Computed values

* chalcopyrite CuGaTe2 (110) surface, 4.2 Å slab: r2SCAN calculated direct band gap 1.649 eV [measured: bulk CuGaTe2 (chalcopyrite, I-42d): band gap 1.23 eV]
* C (111) surface (Fd-3m), slab thickness 8.2 Å, H-passivated: HSE06 calculated bandgap 3.52 eV [measured: bulk C (diamond, Fd-3m): band gap 5.47 eV (300 K)]